Calculated properties

| formula | symmetry | system | method | remark | limiting barrier from InP by HSE06 [eV] | barrier for holes from InP by HSE06 at the most stable face [eV] | barrier for electrons from InP by HSE06 at the most stable face [eV] |
|---|---|---|---|---|---|---|---|
| Gd3NbO7 | Cmcm, no. 63 | (011) surface | band alignment (HSE06, as a correction to r2SCAN+rVV10) | the crystal distorts in a learned potential | 1.41 | 1.41 | 1.47 |
| Cd3Te2Se | Cc, no. 9 | (010) surface | band alignment (HSE06, as a correction to r2SCAN+rVV10) | - | -0.26 | 0.30 | -0.26 |
| NaAgSc2O4 | P6_3/mmc, no. 194 | (10-10) surface | band alignment (HSE06, as a correction to r2SCAN+rVV10) | - | 0.66 | 0.66 | 2.13 |
| CuNbO3 | C2/m, no. 12 | (110) surface | band alignment (HSE06, as a correction to r2SCAN+rVV10) | - | -0.69 | 1.52 | -0.69 |
| NaLi5MgTe4 | R3m, no. 160 | (11-20) surface | band alignment (HSE06, as a correction to r2SCAN+rVV10) | - | -0.81 | -0.81 | 1.40 |